RbBH4 in F-43m, #216 (using the CsBH4 cell parameters) was studied in HSE06, where its theoretical E_g (direct) equals 6.958 eV.
Within HSE06, B5P3Sb2 in R3m, #160 is found to have a theoretical E_g (direct) of 1.897 eV and a hole effective mass (harmonic mean over directions) of 0.291 m₀.
In2Se5 in I4/m, #87 was studied in WC, where its theoretical E_g (direct) equals 1.350 eV.
Sr2SBr2 in R-3m was studied in vdW-DF3-opt2, where its theoretical E_g (direct) equals 3.923 eV.
Al7NAs6 in R3, #146 was studied in HISS, where its theoretical E_g (direct) equals 2.536 eV.
HCl in Cmc21, #36 (pressurized to 1 GPa) was studied in TASK, where its theoretical E_g (direct) equals 8.390 eV.
NaHSe in Amm2, #38 was studied in HSE06, where its theoretical E_g (direct) equals 3.043 eV and its hole effective mass (harmonic mean over directions) equals 0.797 m₀.
BeZnTe2 in R3m, #160 (-1.2% equibiaxial strain in (0001)) was studied in TASK, where its theoretical E_g (direct) equals 3.322 eV.
Within PBEsol, Ba3NBi in P63/mmc, #194 is found to have a theoretical E_g (direct) of 0.729 eV.
Rb2AgRhH6 in P-3m1, #164 (-3% equibiaxial strain in (0001)) was studied in PBEsol, where its theoretical E_g (direct) equals 2.209 eV.
Within GW (G0W0@HSE06), MgAlSiN3 in P21, #4 is found to have a theoretical E_g (direct) of 6.764 eV.
Within HSE06, KAuO2 in Cmcm, #63 (+0.75% equibiaxial strain in (001)) is found to have a theoretical E_g (direct) of 3.738 eV.
Within GLLB-SC, 4H-ZnS in P63mc (at 5 GPa) is found to have a theoretical E_g (direct) of 4.014 eV. As measured, ZnS (4H, P63mc) at ambient pressure has a band gap of 3.85 eV.
Within B3PW91, TaIrSi in F-43m, #216 is found to have a theoretical E_g (direct) of 2.709 eV.
Within r²SCAN, AlBP2 in P-4m2, #115 (+0.5% equibiaxial strain in (001)) is found to have a theoretical E_g (direct) of 1.042 eV.
Within HSE06, Ba2OTe in P4/nmm (+1.5% shear strain between [001] and [100]) is found to have a theoretical E_g (direct) of 2.645 eV. Measurements on unstrained Ba2OTe (P4/nmm) find an optical gap of 3.0 eV (approximate value).
Within PBEsol, chalcopyrite ZnSnP2 in I-42d is found to have a theoretical E_g (direct) of 0.810 eV. Experiment gives it a band gap of 1.45 eV (chalcopyrite).
Within PBE0-1/3, CsNa2Bi in Fm-3m, #225 is found to have a theoretical E_g (direct) of 1.506 eV.
Within r2SCAN+D3(BJ), Zn5S3SeTe in Imm2, #44 is found to have a theoretical E_g (direct) of 1.649 eV.
Within HSE06, GaAl3P2Sb2 in P-4m2, #115 (ε = +2% along [001], all other strain components zero) is found to have a theoretical E_g (direct) of 1.508 eV.
Within RS-DDH, AlBAs2 in P-4m2, #115 (-0.5% equibiaxial strain in (001)) is found to have a theoretical E_g (direct) of 1.278 eV.
Within HISS, ordered Ga0.75Al0.25Sb in Pm, #6 is found to have a theoretical E_g (direct) of 1.074 eV.
CsLaTeSe in R3m, #160 was studied in HSE06, where its theoretical E_g (direct) equals 2.913 eV.
Within r²SCAN, Bi2SiO5 in Cmc21 (-1% uniaxial strain along [100]) is found to have a theoretical E_g (direct) of 3.247 eV.